DFT results

Task: estimate the r2SCAN result for Ba3O3S4V2 (P63, no. 173).
Answer: other spins edge below the valence band top 0.78 eV and other spins edge above the conduction band bottom 0.52 eV

Q: What does r2SCAN give for CrRb3S6Sc2 (C2/m, no. 12)?
A: The other spins edge below the valence band top is 0.03 eV and the other spins edge above the conduction band bottom is 0.10 eV.